Computed values

* LaIr2/BP (110) interface: r²SCAN with HSE06 band edges (remark: this method failed its lab check) Ec − EF at the interface 1.30 eV, EF − Ev at the interface 0.65 eV
* NbPd3/3C-SiC (001) interface: r²SCAN with HSE06 band edges (remark: this method failed its lab check) Ec − EF at the interface 0.73 eV, EF − Ev at the interface 1.49 eV
* ScPt3/InP (001) interface: r²SCAN with HSE06 band edges (remark: this method failed its lab check) Ec − EF at the interface 0.33 eV, EF − Ev at the interface 1.01 eV
* NbAu2 (11-20) (P6/mmm)/BaO2 (001) (I4/mmm) interface: r²SCAN+rVV10 with HSE06 band edges (remark: this method failed a lab check: a barrier's change between two metals on one substrate) Ec − EF at the interface 3.10 eV, EF − Ev at the interface 0.76 eV
* LaNi2 (110) (Fd-3m)/Zn2SiO4 (11-20) (R-3) interface: r²SCAN+rVV10 with HSE06 band edges (remark: this method failed a lab check: a barrier's change between two metals on one substrate) Ec − EF at the interface 0.99 eV, EF − Ev at the interface 3.86 eV
* WSi2/Si (110) interface, with interfacial Se: r²SCAN with HSE06 band edges (remark: this method failed its lab check) Ec − EF at the interface 0.25 eV, EF − Ev at the interface 0.87 eV
* SrPd5 (0001) (P6/mmm)/SrZn2P2 (0001) (P-3m1) interface: r²SCAN+rVV10 with HSE06 band edges (remark: this method failed a lab check: a barrier's change between two metals on one substrate) Ec − EF at the interface 0.81 eV, EF − Ev at the interface 0.64 eV
* P21/m Pt6Si5(001) on Fm-3m LiCl(100): r²SCAN+rVV10 with HSE06 band edges (remark: this method failed a lab check: a barrier's change between two metals on one substrate) Ec − EF at the interface 3.87 eV, EF − Ev at the interface 4.03 eV